Sc$_2$MgTiB$_4$N$_2$ in R$\bar{3}$m | DFT (PBEsol) | resistivity of a square wire of width 8 nm at 300 K 25.7 μΩ·cm
Na4Pd2O in C2/c | DFT (PBEsol) | resistivity of a square wire of width 8 nm at 300 K 55.6 μΩ·cm
MgHfAgB$_3$ in P$\bar{3}$m1 | DFT (PBEsol) | resistivity of a square wire of width 8 nm at 300 K 22.2 μΩ·cm
CoGe (cobalt monogermanide) in P$\bar{6}$2m | DFT (PBEsol) | resistivity of a square wire of width 8 nm at 300 K 4.0 μΩ·cm
CsK$_8$Br in R3m | DFT (PBEsol) | resistivity of a square wire of width 8 nm at 300 K 23.1 μΩ·cm
YSnSi in Cmcm | DFT (PBEsol) | resistivity of a square wire of width 8 nm at 300 K 20.5 μΩ·cm
Zr$_2$CBr$_2$ MXene | DFT (PBEsol) | resistivity of a square wire of width 8 nm at 300 K 53.8 μΩ·cm
HoNiC$_2$ in Amm2 | DFT (PBEsol) | resistivity of a square wire of width 8 nm at 300 K 45.5 μΩ·cm
Hf$_3$Ti$_2$SnB$_8$ in P$\bar{6}$m2 | DFT (PBEsol) | resistivity of a square wire of width 8 nm at 300 K 25.4 μΩ·cm
ScTiB$_4$ in P6/mmm | DFT (PBEsol) | resistivity of a square wire of width 8 nm at 300 K 17.1 μΩ·cm
Hf$_2$B$_2$C in R$\bar{3}$m | DFT (PBEsol) | resistivity of a square wire of width 8 nm at 300 K 31.9 μΩ·cm
Na$_2$Ca$_2$N in P$\bar{3}$m1 | DFT (PBEsol) | resistivity of a square wire of width 8 nm at 300 K 15.6 μΩ·cm